- α-cristobalite SiO2(101) with 4.9 single silanols per nm², band of the O-H stretch of hydrogen-bonded OH bonded to Si (the higher in wavenumber of 2 such; one mode per cell) at the reacting site after the step O-H* + Hf(OiPr)4 → O-Hf(OiPr)3* + iPrOH, 1.6 nm² cell: PBEsol (remark: another conformer than in r2SCAN+rVV10; the product may have lower forms) mean length of the stretching bonds 0.991 Å